Computed values

compound & space group & case & functional & remark & result \\
\hline
SrCa2Te3 & P-3m1 & electrons & HSE06 + spin-orbit coupling & - & Seebeck coefficient at 300 K (doping 1e+18 per cm³) -477 μV/K; Seebeck coefficient at 300 K (doping 1e+19 per cm³) -282 μV/K; Seebeck coefficient at 300 K (doping 1e+20 per cm³) -111 μV/K; Seebeck coefficient at 300 K (doping 1e+21 per cm³) -29 μV/K \\
SbO$_2$F & Cc & holes & HSE06 + spin-orbit coupling & The holes are so heavy that they may hop rather than move in bands, which the calculation assumes & Seebeck coefficient at 300 K (doping 1e+18 per cm³) 798 μV/K; Seebeck coefficient at 300 K (doping 1e+19 per cm³) 600 μV/K; Seebeck coefficient at 300 K (doping 1e+20 per cm³) 402 μV/K; Seebeck coefficient at 300 K (doping 1e+21 per cm³) 214 μV/K \\
In$_4$Se$_3$ & Pnnm & electrons & HSE06 + spin-orbit coupling & - & Seebeck coefficient at 300 K (doping 1e+18 per cm³) -280 μV/K; Seebeck coefficient at 300 K (doping 1e+19 per cm³) -107 μV/K; Seebeck coefficient at 300 K (doping 1e+20 per cm³) -46 μV/K \\
BiRuSe & P2$_1$/c & holes & r2SCAN + spin-orbit coupling & The undoped crystal's own electrons and holes change the coefficient by 10 μV/K or more up to 10¹⁹ per cm³ at 600 K and up to 10²⁰ at 900 K, and the second set's often at heavier doping and lower temperature too. Those values, of which some even have their sign reversed, hang on the gap, and on giving electrons and holes the same relaxation time. r2SCAN usually makes a gap too narrow. HSE06 gives these bands a gap of 0.80 eV & Seebeck coefficient at 300 K (doping 1e+18 per cm³) 572 μV/K; Seebeck coefficient at 300 K (doping 1e+19 per cm³) 376 μV/K; Seebeck coefficient at 300 K (doping 1e+20 per cm³) 195 μV/K; Seebeck coefficient at 300 K (doping 1e+21 per cm³) 83 μV/K \\
Ag2ZnGeTe4 & I-4 & electrons & HSE06 + spin-orbit coupling & - & Seebeck coefficient at 300 K (doping 1e+18 per cm³) -338 μV/K; Seebeck coefficient at 300 K (doping 1e+19 per cm³) -191 μV/K; Seebeck coefficient at 300 K (doping 1e+20 per cm³) -77 μV/K; Seebeck coefficient at 300 K (doping 1e+21 per cm³) -28 μV/K \\
In3SbS6 & P21/m & electrons & r2SCAN + spin-orbit coupling & - & Seebeck coefficient at 300 K (doping 1e+18 per cm³) -561 μV/K; Seebeck coefficient at 300 K (doping 1e+19 per cm³) -363 μV/K; Seebeck coefficient at 300 K (doping 1e+20 per cm³) -174 μV/K; Seebeck coefficient at 300 K (doping 1e+21 per cm³) -50 μV/K \\
VAs$_2$ & C2/m & electrons & r2SCAN + spin-orbit coupling & The undoped crystal's own electrons and holes change the coefficient by 10 μV/K or more up to 10²⁰ per cm³ at 300 K, up to 10²¹ at 600 K and up to 10²¹ at 900 K, and the second set's often at heavier doping and lower temperature too. Those values hang on the overlap, and on giving electrons and holes the same relaxation time. r2SCAN can close a real gap. HSE06 gives these bands no gap & Seebeck coefficient at 300 K (doping 1e+18 per cm³) -22 μV/K; Seebeck coefficient at 300 K (doping 1e+19 per cm³) -23 μV/K; Seebeck coefficient at 300 K (doping 1e+20 per cm³) -28 μV/K; Seebeck coefficient at 300 K (doping 1e+21 per cm³) -34 μV/K \\
KGeON & Pca2$_1$ & holes & HSE06 + spin-orbit coupling & - & Seebeck coefficient at 300 K (doping 1e+18 per cm³) 644 μV/K; Seebeck coefficient at 300 K (doping 1e+19 per cm³) 446 μV/K; Seebeck coefficient at 300 K (doping 1e+20 per cm³) 253 μV/K; Seebeck coefficient at 300 K (doping 1e+21 per cm³) 99 μV/K \\
MgGaAlTe$_3$Se & P1 & electrons & HSE06 + spin-orbit coupling & - & Seebeck coefficient at 300 K (doping 1e+18 per cm³) -382 μV/K; Seebeck coefficient at 300 K (doping 1e+19 per cm³) -198 μV/K; Seebeck coefficient at 300 K (doping 1e+20 per cm³) -82 μV/K; Seebeck coefficient at 300 K (doping 1e+21 per cm³) -32 μV/K \\
Ge$_3$SeS$_2$ & P2$_1$/m & electrons & HSE06 + spin-orbit coupling & - & Seebeck coefficient at 300 K (doping 1e+18 per cm³) -381 μV/K; Seebeck coefficient at 300 K (doping 1e+19 per cm³) -198 μV/K; Seebeck coefficient at 300 K (doping 1e+20 per cm³) -75 μV/K; Seebeck coefficient at 300 K (doping 1e+21 per cm³) -54 μV/K \\
CdSiN$_2$ & I$\bar{4}$2d & electrons & HSE06 + spin-orbit coupling & - & Seebeck coefficient at 300 K (doping 1e+18 per cm³) -352 μV/K; Seebeck coefficient at 300 K (doping 1e+19 per cm³) -168 μV/K; Seebeck coefficient at 300 K (doping 1e+20 per cm³) -48 μV/K \\
scheelite LuNbO$_4$ & - & holes & HSE06 + spin-orbit coupling & - & Seebeck coefficient at 300 K (doping 1e+18 per cm³) 717 μV/K; Seebeck coefficient at 300 K (doping 1e+19 per cm³) 519 μV/K; Seebeck coefficient at 300 K (doping 1e+20 per cm³) 326 μV/K; Seebeck coefficient at 300 K (doping 1e+21 per cm³) 156 μV/K \\
CaS2O3·6H2O & P-1 & holes & r2SCAN + spin-orbit coupling & The holes are so heavy that they may hop rather than move in bands, which the calculation assumes & Seebeck coefficient at 300 K (doping 1e+18 per cm³) 786 μV/K; Seebeck coefficient at 300 K (doping 1e+19 per cm³) 587 μV/K; Seebeck coefficient at 300 K (doping 1e+20 per cm³) 388 μV/K; Seebeck coefficient at 300 K (doping 1e+21 per cm³) 186 μV/K \\
HgIn$_2$Se$_4$ & I$\bar{4}$ & holes & r2SCAN + spin-orbit coupling & The undoped crystal's own electrons and holes change the coefficient by 10 μV/K or more up to 10¹⁸ per cm³ at 900 K, and the second set's often at heavier doping and lower temperature too. Those values hang on the gap, and on giving electrons and holes the same relaxation time. r2SCAN usually makes a gap too narrow. HSE06 gives these bands a gap of 1.33 eV & Seebeck coefficient at 300 K (doping 1e+18 per cm³) 441 μV/K; Seebeck coefficient at 300 K (doping 1e+19 per cm³) 264 μV/K; Seebeck coefficient at 300 K (doping 1e+20 per cm³) 142 μV/K; Seebeck coefficient at 300 K (doping 1e+21 per cm³) 56 μV/K \\
Pb$_2$O$_3$ & R$\bar{3}$ & electrons & r2SCAN + spin-orbit coupling & - & Seebeck coefficient at 300 K (doping 1e+18 per cm³) -539 μV/K; Seebeck coefficient at 300 K (doping 1e+19 per cm³) -342 μV/K; Seebeck coefficient at 300 K (doping 1e+20 per cm³) -158 μV/K; Seebeck coefficient at 300 K (doping 1e+21 per cm³) -40 μV/K \\
Cd$_3$BeS$_4$ & I$\bar{4}$2m & holes & HSE06 + spin-orbit coupling & - & Seebeck coefficient at 300 K (doping 1e+18 per cm³) 549 μV/K; Seebeck coefficient at 300 K (doping 1e+19 per cm³) 356 μV/K; Seebeck coefficient at 300 K (doping 1e+20 per cm³) 190 μV/K; Seebeck coefficient at 300 K (doping 1e+21 per cm³) 80 μV/K \\